{"compound": "low quartz (SiO2)", "system": "Os dopant on a Si site, charge +2, spin 1, about C2 symmetry, nucleus: Os with 4 O at 1.77 to 1.78 Å, part of the defect and with the most spin", "method": "HSE06", "remark": "transition-metal guests' couplings missed their lab check; the ground state is unsure; much of the isotropic part may be the PAW potential's error; the PAW potential made test molecules' isotropic parts too large; the orbital term is left out, and may be large; the isotropic part lacks core polarization; in a test radical the isotropic part was over 25% off the all-electron value", "isotropic ¹⁸⁹Os hyperfine coupling a [MHz]": -316}
{"compound": "InGaZnO4", "space_group": "P2/m, monoclinic", "system": "Os dopant on a Ga site, Ga and Zn ordered in rows, charge 0, spin 3/2, about Cs symmetry, nucleus: Os with 5 O at 1.95 to 2.22 Å, part of the defect and with the most spin", "method": "HSE06", "remark": "transition-metal guests' couplings missed their lab check; much of the isotropic part may be the PAW potential's error; the PAW potential made test molecules' isotropic parts too large; the orbital term is left out, and may be large; the isotropic part lacks core polarization; in a test radical the isotropic part was over 25% off the all-electron value", "isotropic ¹⁸⁹Os hyperfine coupling a [MHz]": -3.78}